Computed values

ordered In₀.₈Al₀.₂P₀.₂As₀.₈ [Cm], neutral aluminum interstitial, 30-atom cell / PBE (remark: doubtful: the moment doesn't fit the electron count, so bands are partly filled on this k-mesh) / total magnetization of the cell 0.556 μB / maximum site-projected spin moment 0.017 μB
2H-aluminum monophosphide, germanium incorporated on the phosphorus sublattice, 1 in 18 / revTPSS (remark: doubtful) / total magnetization of the cell 0.500 μB / maximum site-projected spin moment 0.109 μB
ordered Sc₀.₇₅In₀.₂₅N [Pm3̄m], neutral scandium vacancy, 32-atom cell / r2SCAN (remark: doubtful: the moment doesn't fit the electron count, so bands are partly filled on this k-mesh) / total magnetization of the cell 2.112 μB / maximum site-projected spin moment 0.212 μB
aluminium arsenide (AlAs), neutral aluminum vacancy, 32-atom cell / PBE (remark: doubtful: the moment doesn't fit the electron count, so bands are partly filled on this k-mesh) / total magnetization of the cell 1.887 μB / maximum site-projected spin moment 0.135 μB
ordered In₀.₅Al₀.₅As [P1], titanium incorporated on the indium sublattice (site 2 of 3), 1 in 6 / PBEsol / total magnetization of the cell 0.999 μB / maximum site-projected spin moment 0.717 μB
As₂Si₃O₉ [P6₃/m], neutral arsenic vacancy, 28-atom cell / r2SCAN / total magnetization of the cell 3 μB / maximum site-projected spin moment 0.795 μB
ordered In₀.₅Ga₀.₅Se₀.₅Te₀.₅ [P3m1], antimony incorporated on the tellurium sublattice (next to 3 Ga), 1 in 8 / PBE+D3(BJ) (remark: doubtful) / total magnetization of the cell 0.317 μB / maximum site-projected spin moment 0.025 μB
rhombohedral lanthanum aluminum oxide, nitrogen incorporated on the oxygen sublattice, 16.7% N / PBE / total magnetization of the cell 1 μB / maximum site-projected spin moment 0.259 μB